| Compound | Symmetry | Method | Result | measured |
|---|---|---|---|---|
| gallium phosphide Ga3P4 | Cm | r2SCAN+rVV10 | volume per atom 19.8 A^3/atom | - |
| CoCl2 | I-42d | r2SCAN+U+rVV10 | ρ 2.97 g cm⁻³ | CoCl2 (hexagonal, R-3m): density = 3.36 g/cm³ (298 K) |